SiO₂ (amorphous, ordinary density, from bond switching), one Ne atom, TS geometry at one supercell's bottleneck, ringed by 7 Si and 7 O atoms and centred 2.41 Å from the nearest atom of the empty host, with a closest Ne–O contact of 2.49 Å by r2SCAN+rVV10 (remark: the glass is a bond-switching model) => ω_harm of the guest (highest mode, fixed host) 210 cm⁻¹, 2nd highest harmonic frequency of the guest (host atoms fixed) 170 cm⁻¹
methyl-terminated OSG (SiCOH) with Me/Si ≈ 0.33 (Si₃₀C₁₀O₅₅H₃₀ cell), one CO2 molecule, guest at the saddle point, in the migration bottleneck of one glass model, centred 2.36 Å from the nearest atom before gas insertion, tightest contact O to H 2.35 Å by r2SCAN+rVV10 (remark: the glass is a bond-switching model; one of the path's saddles is unconfirmed, so the barrier may be too low) => 7th highest harmonic vibrational wavenumber of the guest in the rigid glass 140 cm⁻¹, 8th highest harmonic vibrational wavenumber of the guest in the rigid glass 130 cm⁻¹
hydrogenated amorphous silicon nitride (SiN:H) with 20% H (modelled as Si44N62H26), one Ar atom, at one cell's bottleneck, in a ring of 7 Si and 7 N atoms, centred 1.12 Å from the nearest atom of the undisturbed glass, closest contact Ar to H 2.01 Å, at the transition state by r2SCAN+rVV10 (remark: the glass is a bond-switching model) => ω_harm of the guest (highest mode, fixed host) 280 cm⁻¹, 2nd highest harmonic frequency of the guest (host atoms fixed) 210 cm⁻¹
hybrid organosilica glass (SiCOH) with CH₂ substituted for one in four bridging oxygens (simulation cell Si₃₂C₁₆O₄₈H₃₂), one Kr atom, transition state of the bottleneck hop in one glass model, through a ring of 11 Si, 3 C and 8 O, centred 0.95 Å from the closest atom of the undistorted host, tightest contact 2.43 Å from guest Kr to host H by r2SCAN+rVV10 (remark: the glass is a bond-switching model) => ω_harm of the guest (highest mode, fixed host) 160 cm⁻¹, 2nd highest harmonic frequency of the guest (host atoms fixed) 130 cm⁻¹
organosilicate glass (SiCOH) with two methyl groups to three Si (modelled as Si27C18O45H54), one H2O molecule, at one cell's lowest site, centred 2.23 Å from the nearest atom of the undisturbed glass, closest contact H to O 1.88 Å, at rest by r2SCAN+rVV10 (remark: the glass is a bond-switching model) => 7th highest harmonic vibrational wavenumber of the guest in the rigid glass 190 cm⁻¹, 8th highest harmonic vibrational wavenumber of the guest in the rigid glass 140 cm⁻¹, 9th highest harmonic vibrational wavenumber of the guest in the rigid glass 110 cm⁻¹
a-Si₄O₅N₂, one CO2 molecule, most stable site in a single supercell, center 2.72 Å from the nearest unperturbed host atom, shortest guest–host distance d(C–O) = 2.74 Å, static by r2SCAN+rVV10 (remark: a learned potential made the glass; for the intact gas, which may also react with the glass) => 7th highest harmonic vibrational wavenumber of the guest in the rigid glass 100 cm⁻¹, 8th highest harmonic vibrational wavenumber of the guest in the rigid glass 90 cm⁻¹, 9th highest harmonic vibrational wavenumber of the guest in the rigid glass 40 cm⁻¹
organosilicate glass (SiCOH) with one methyl group to each Si (modelled as Si22C22O33H66), one CO2 molecule, at one cell's bottleneck, centred 1.13 Å from the nearest atom of the undisturbed glass, closest contact O to H 2.30 Å, at the transition state by r2SCAN+rVV10 (remark: the glass is a bond-switching model) => ω_harm of the guest (highest mode, fixed host) 2420 cm⁻¹, 2nd highest harmonic frequency of the guest (host atoms fixed) 1370 cm⁻¹, 3rd highest harmonic frequency of the guest (host atoms fixed) 630 cm⁻¹, 4th highest harmonic vibrational wavenumber of the guest in the rigid glass 610 cm⁻¹, 5th highest harmonic vibrational wavenumber of the guest in the rigid glass 170 cm⁻¹, 6th highest harmonic vibrational wavenumber of the guest in the rigid glass 160 cm⁻¹
7 at.% F-doped silica glass (SiOF) modeled as Si₃₆F₈O₆₈, one HF molecule, most stable site in a single supercell, center 2.61 Å from the nearest unperturbed host atom, shortest guest–host distance d(H–O) = 1.71 Å, static by r2SCAN+rVV10 (remark: the glass is a bond-switching model) => ω_harm of the guest (highest mode, fixed host) 3630 cm⁻¹, 2nd highest harmonic frequency of the guest (host atoms fixed) 730 cm⁻¹, 3rd highest harmonic frequency of the guest (host atoms fixed) 600 cm⁻¹, 4th highest harmonic vibrational wavenumber of the guest in the rigid glass 190 cm⁻¹, 5th highest harmonic vibrational wavenumber of the guest in the rigid glass 120 cm⁻¹, 6th highest harmonic vibrational wavenumber of the guest in the rigid glass 60 cm⁻¹